Simulation summary

With r2SCAN, we obtain for the (110) tetragonal BaCa3Se4 surface (P4/mmm, no. 123) (6.1 Å film) a γ_surf of 0.35 J/m^2.
With r²SCAN+SOC, we obtain for the (110) cubic HgSnBi2 surface (Fm-3m, no. 225) (13.5 Å film) a computed energy band gap of 0.00 eV.